{"compound": "cristobalite-like GeSe2", "space_group": "I-42d", "system": "Au on Ge's site, with the pure elements as reservoirs", "method": "rev-vdW-DF2 with HSE06 band edges", "remark": "not checked against measurements", "defect formation energy at mid-gap [eV]": 1.87, "stable charge state q at midgap E_F [e]": -1}
{"compound": "bare ZrN(100)", "system": "etch step CHF3(g) → CHF2 (on 2 Zr) + F (on 1 Zr) (CHF3 breaking its C-F bond), 1.36 nm² cell", "method": "r2SCAN+rVV10", "remark": "its electronic state is in doubt", "difference in zero-point energy between the transition state and the adsorbed state (TS minus adsorbed) [eV]": -0.10, "ZPE correction to E_TS (referenced to separated reactants) [eV]": -0.08, "zero-point correction to the adsorption energy before reaction [eV]": 0.02, "change in zero-point energy from the separated reactants to the product [eV]": -0.07}
{"compound": "amorphous InGaO_x (In/Ga = 2/1)", "system": "O atom (bonded to 3 In and 1 Ga; 3.57 Å from the defect) at an O vacancy (charge 0; the missing O was bonded to 4 In; nearest metals In at 1.8 Å, In at 1.9 Å, In at 2.4 Å, In at 2.5 Å and Ga at 3.5 Å)", "method": "DFT-r2SCAN", "remark": "not checked against measurements; a learned potential made the glass; with the core hole its sign may differ", "initial-state ΔBE(O 1s) vs. the O mean in the defect-free film [eV]": 0.11, "change in the atom's initial-state O 1s binding energy on introducing the defect [eV]": -0.05}
{"compound": "amorphous In-Ga-Zn oxide (In:Ga:Zn = 2:3:1)", "system": "O atom (bonded to 1 In and 2 Ga; to 2 In and 1 Ga without the defect; 2.90 Å from the defect) at an O vacancy holding one H (charge -1; as H on metal; the missing O was bonded to 3 In; nearest metals In at 1.8 Å, In at 2.3 Å, In at 2.5 Å, Zn at 2.9 Å and Ga at 3.0 Å)", "method": "DFT-r2SCAN", "remark": "not checked against measurements; a learned potential made the glass; metals trap two of the electrons, and in HSE06 such forms are almost never as stable as charge +1; without the cell's charged background, about 0.2 eV higher per unit of positive charge; with the core hole its sign may differ", "initial-state ΔBE(O 1s) vs. the O mean in the defect-free film [eV]": -0.02, "change in the atom's initial-state O 1s binding energy on introducing the defect [eV]": 0.34}
{"compound": "m-hafnium dioxide", "system": "Ba replacing Hf complexed with Ti replacing Hf, charge -1, spin 1/2, about C1 symmetry, nucleus: Hf with 7 O at 2.01 to 2.32 Å, 2.11 Å from the atom with the most spin", "method": "PBEsol on HSE06 geometries", "remark": "this charge is never the stable one", "N↑ − N↓ in the atom's Voronoi cell [electrons]": -0.001}
{"compound": "gas-phase dissociation La(OH)(OEt)2⁺ → La(OH)(OEt) + OEt⁺ (rearranged)", "method": "ωB97M-V//ωB97X-D3(BJ)", "remark": "not checked against measurements", "ΔE of dissociation at 0 K [eV]": 2.74}
{"compound": "hydroxylated α-Al2O3(0001), with 15.3 bridging OH per nm²", "system": "reaction O-H* + MoOCl4 → O-MoOCl3* + HCl (first ligand exchange), 1.37 nm² cell", "method": "RPBE//r2SCAN+rVV10", "remark": "r2SCAN+rVV10 missed its lab check on barriers; a lower path may exist", "E_a,fwd, largest local-minimum-to-saddle rise [eV]": 0.49}
{"compound": "Nb3Al", "space_group": "Pm-3n", "system": "free-standing 0.64 nm thick (111) film, 9 atomic layers, both faces Al-terminated", "method": "PBEsol on rescaled r2SCAN geometries", "remark": "not checked against measurements", "formation energy per atom relative to the bulk compound at 0 K (chemical potential of excess atoms taken from aluminum metal) [eV atom⁻¹]": 0.713, "surface energy per nominal area at 0 K (excess atoms referenced to Al metal) [J/m^2]": 2.10}
{"compound": "amorphous mixed oxide of indium, gallium and zinc in the atomic proportions 3:1:1", "system": "In atom (bonded to 5 O and 1 H; to 5 O without the defect; 2.40 Å from the defect) at an O vacancy holding one H (charge -1; as H on metal; the missing O was bonded to 4 In; nearest metals In at 2.1 Å, In at 2.1 Å, In at 2.5 Å, In at 2.6 Å and In at 2.8 Å)", "method": "DFT-r2SCAN", "remark": "such values missed their lab check, which had only other elements; a learned potential made the glass; it may ionize in a larger cell; metals trap two of the electrons, and in HSE06 such forms are almost never as stable as charge +1", "¹¹⁵In NQCC (C_Q) [MHz]": -248, "quadrupolar asymmetry parameter η_Q": 0.74}
{"compound": "Cl interstitial in amorphous Ga-Zn-O (Ga:Zn = 1:5)", "system": "charge -1, as a chloride ion, with Cl bonded to Zn at 2.38 Å, Zn at 2.41 Å, Zn at 2.67 Å", "method": "DFT-r2SCAN", "remark": "a learned potential made the glass", "highest local vibrational mode frequency of the defect (harmonic, frozen host) [cm⁻¹]": 253, "Bader charge q_Bader of that Cl [e]": -0.66}
{"compound": "sinoite (disilicon dinitride oxide)", "system": "vanadium replacing Si, charge -2, spin 3/2, about C1 symmetry, nucleus: Si with 1 O at 1.65 Å and 3 N at 1.65 to 1.76 Å, 2.99 Å from the atom with the most spin", "method": "DFT-HSE06", "N↑ − N↓ in the atom's Voronoi cell [electrons]": 0.019, "spin-up minus spin-down s occupation in the atom's PAW sphere [electrons]": 0.003, "p contribution to the site's PAW-sphere spin magnetisation [electrons]": 0.004, "d-projected spin magnetization within the atom's PAW sphere [electrons]": 0.004}
{"compound": "the reaction CH3CHCHC* → CH3CCHC* + H* on Al/Cu-terminated θ-CuAl2(101)", "method": "optB88-vdW//rev-vdW-DF2", "remark": "not checked against measurements", "reaction energy with each species adsorbed separately [eV]": 0.02}